Simulation summary

[r2SCAN] ScTiFeCo (F-43m): elastic stiffness constant C11 = 253 GPa, elastic stiffness constant C12 = 59.8 GPa, elastic stiffness constant C44 = 60.8 GPa
[r2SCAN] Pd2CeAs2 (I4/mmm, No. 139): As 4s PDOS per atom integrated over occupied states = 1.6, occupied As 4s band center relative to the Fermi level = -11.94 eV, As 4p PDOS per atom integrated over occupied states = 3.5, occupied As 4p band center relative to the Fermi level = -4.30 eV
[r²SCAN + SOC] C8H17N3O5 (P21): hole-band spin splitting = 5 meV, magnitude of the conduction-band spin splitting = 0.00 meV
[r²SCAN+rVV10] Y6Bi3As2Te (C2/m): density of states at the Fermi level with spin-orbit coupling = 0.22 per eV per atom
[r²SCAN+rVV10] KTlGa2Br8 (R-3): gallium 4s band centre (filled states only, valence band top at zero) = -6.87 eV, Ga 4p PDOS per atom integrated over occupied states = 1.6, Br 4p PDOS per atom integrated over occupied states = 5.4, bromine 4p band centre (filled states only, valence band top at zero) = -1.20 eV
[r2SCAN] Rh2MgY (P4/mmm, No. 123): mean atomic volume = 17.3 Å^3/atom
[r2SCAN] Ca2ZnIn5 (I4/mmm): elastic stiffness constant C11 = 87.0 GPa, elastic stiffness constant C12 = 20.4 GPa, elastic stiffness constant C13 = 27.0 GPa, elastic stiffness constant C33 = 75.6 GPa, elastic stiffness constant C44 = 32.4 GPa, elastic stiffness constant C66 = 25.3 GPa
[r²SCAN+U] Ca2LuWO6 (C2/m): ΔHf = -3.14 eV/atom
[r²SCAN shifted to the HSE06 gap] Ta2AlO6 (P4_2/mnm, No. 136): calculated absorption onset energy minus bandgap = 0.07 eV, lowest photon energy with direct absorption coefficient α_dir ≥ 10 μm⁻¹ = 1.64 eV, direct optical absorption coefficient α at λ = 589 nm = 7.2 per μm, theoretical maximum power conversion efficiency of a 0.5 μm thick solar cell from direct absorption = 28.0 %
[r²SCAN shifted to the HSE06 gap] ScHgCsF6 (P312, No. 149): lowest photon energy with direct absorption coefficient α_dir ≥ 1 μm⁻¹ = 5.76 eV, calculated absorption onset energy minus bandgap = 0.33 eV, lowest photon energy with direct absorption coefficient α_dir ≥ 10 μm⁻¹ = 6.82 eV, direct optical absorption coefficient α at λ = 589 nm = 0.00 per μm, theoretical maximum power conversion efficiency of a 0.5 μm thick solar cell from direct absorption = 0.0 %
[r2SCAN] K2IrH6 (Fm-3m): unsigned on-site spin magnetic moment (Ir, w/ SOC) = 0.30 μB, total spin magnetic moment with spin-orbit coupling = 0.76 μB per formula unit
[r²SCAN+U+rVV10 shifted to the HSE06 gap] VPb3Br2Cl6 (C2/m, No. 12): calculated absorption onset energy minus bandgap = 0.72 eV, lowest photon energy with direct absorption coefficient α_dir ≥ 10 μm⁻¹ = 4.54 eV, direct optical absorption coefficient α at λ = 589 nm = 0.00 per μm, theoretical maximum power conversion efficiency of a 0.5 μm thick solar cell from direct absorption = 2.8 %
[r²SCAN + SOC] C3Se2Cl4 (P21/m): r2SCAN+SOC band gap = 1.87 eV
[r²SCAN+U] CrTi2F9 (C2): Bader volume averaged over Cr sites = 7.5 Å³, Bader volume averaged over Ti sites = 8.0 Å³, Bader volume averaged over F sites = 15.5 Å³
[r2SCAN] RhMgSr (P-62m, No. 189): calculated VBM–CBM gap = 0.00 eV
[r2SCAN] AlIrCoFe (F-43m, No. 216): Fe 3d projected DOS at the Fermi level (states/eV per Fe atom) = 0.048, Co 3d projected DOS at the Fermi level (states/eV per Co atom) = 0.093, Ir 5d projected DOS at the Fermi level (states/eV per Ir atom) = 0.18, Al 3p projected DOS at the Fermi level (states/eV per Al atom) = 0.14